Computed values

crystal	symmetry	functional	result
ThCr2Si2-type SrRh2As2	-	r²SCAN	percentage lattice strain Δa/a at 1% volume dilatation 0.20; Δc/c0 in percent at a ΔV/V0 of 1% 0.60
BaMn2(PO4)2	R-3	r²SCAN+U	energy above hull (E_hull) 0.0 meV/atom; mass density 4.41 g/cm3